non-polar orthorhombic (Pbcn) Hf0.5Zr0.5O2 with S on 3.12% of the anion sites, stress-free, one quasi-random Hf16Zr16O62S2 cell
functional: r²SCAN+rVV10
effective coordination number around S: 3.7
mean S bond length: 2.531 Å

gas-phase reaction [Ba(OMe)2]2 → 2 Ba(OMe)2
functional: ωB97M(2)//PBE0-D3(BJ)
remark: not checked against measurements
dissociation enthalpy at 298 K: 205.6 kJ mol⁻¹

SiCl* adlayer on HfSi(210) (Si termination, b < c < a), 1.07 nm² cell
functional: optB88-vdW//rev-vdW-DF2
remark: not checked against measurements
E_f/adsorbate (mean) at 0.9 per nm², gas references SiH4, HCl and H2: -1.37 eV
E_f/adsorbate (mean) at 3.7 per nm², gas references SiH4, HCl and H2: -1.41 eV
E_f/adsorbate (mean) at 4.7 per nm², gas references SiH4, HCl and H2: -1.35 eV
E_f/adsorbate (mean) at 6.5 per nm², gas references SiH4, HCl and H2: -1.29 eV
E_f/adsorbate (mean) at 9.4 per nm², gas references SiH4, HCl and H2: -1.09 eV
E_f/adsorbate (mean) at 11.2 per nm², gas references SiH4, HCl and H2: -0.86 eV

Sc3Cu4Ge4 [Immm, No. 71], r2SCAN structure, axes a < b < c
functional: HSE06 hybrid DFT
average Fermi velocity: 7.38 ×10⁵ m/s

hydroxylated bixbyite In2O3(111), with 3.4 bridging OH per nm², C atom (in C2H5S; bonded to 2 H, C and S) of reacted EtSH (split into C2H5S (on In) and H (on O)), coverage 0.56 per nm²
functional: HSE06 ΔSCF on r²SCAN+rVV10 geometries
remark: not checked against measurements; other products may be lower
core-level C 1s binding-energy shift (relative to C bonded to 2 H, C and S in gaseous EtSH): -1.98 eV

the gas-phase oxidative addition Mo(CH2CHCH2)Cp(CO) + SiH4 → MoH(CH2CHCH2)(SiH3)Cp(CO)
functional: ωB97M-V//ωB97X-D3(BJ)
remark: this method missed its lab check on transition metals' reaction enthalpies; the bond is only partly broken in the product
enthalpy change of the reaction at 298 K: -117.6 kJ mol⁻¹
reaction Gibbs free energy (T = 100 °C, p = 1 bar): -55.8 kJ mol⁻¹
reaction Gibbs free energy (T = 200 °C, p = 1 bar): -39.1 kJ mol⁻¹
reaction Gibbs free energy (T = 300 °C, p = 1 bar): -22.7 kJ mol⁻¹
reaction Gibbs free energy (T = 400 °C, p = 1 bar): -6.4 kJ mol⁻¹

a single Mg adatom on graphene, unreacted with the surface
functional: rev-vdW-DF2
remark: the same calculation in r2SCAN+rVV10 missed its lab check
binding energy relative to the free atom (positive = bound): 0.15 eV

O vacancy with extra H and F, near the a-HfO2/a-InGaZn4O7 interface, 0.6 Å into the amorphous InGaZn4O7 from interface 1
functional: r2SCAN meta-GGA
remark: one site in one model; not checked against measurements
binding energy (positive if bound) relative to a free H atom and a free F atom (charge +1 before and after): 6.26 eV
binding energy (positive if bound) relative to a free H atom and a free F atom (charge 0 before and after): 7.91 eV

metathesis reaction MoO2Br2 + SiH(CH3)3 → MoH(O)2Br + SiBr(CH3)3 in the gas phase
functional: CCSD(T)//ωB97X-D3(BJ)
remark: not checked against measurements
enthalpy change of the reaction at 298 K: 26.7 kJ mol⁻¹

gaseous Ru(NH2), name: amidoruthenium
functional: ωB97X-D3(BJ)
Ru Hirshfeld charge: 0.21 e
Hirshfeld charge on the NH2 ligand: -0.22 e
Hirshfeld spin population ρ_spin(Ru): 2.80
Hirshfeld spin population ρs(amido): 0.20

silanol-terminated alpha-cristobalite SiO2 (101) surface, 4.9 OH nm⁻², all single silanols, etch step (*CH2)(*O)2SiF + H2O(g) → (*O)2SiF(OH) + *CH3 (H2O breaking the Si-C back bond; CH2 in place of one of the site's O neighbours), 1.63 nm² cell
functional: r²SCAN+rVV10
qTS(Si) of the reacting atom (Bader): 3.29 e
qTS(C) of the reacting atom (Bader): -1.40 e
qTS(O) of the reacting atom (Bader): -1.35 e
qTS(H) of the reacting atom (Bader): 0.49 e

amorphous indium gallium zinc oxide with an atomic ratio of In:Ga:Zn = 3:1:1, In atom (bonded to 7 O; to 6 O without the defect; 3.52 Å from the defect) at interstitial H (charge -1; as H on metal; nearest metals Zn at 1.6 Å, Zn at 1.7 Å, In at 2.6 Å, In at 2.7 Å and In at 3.5 Å)
functional: HSE06 on r²SCAN geometries
remark: such values missed their lab check, which had only other elements; a learned potential made the glass; usually not the lowest form at this charge; includes a lasting rearrangement of the glass
QCC C_Q for In-115: -219 MHz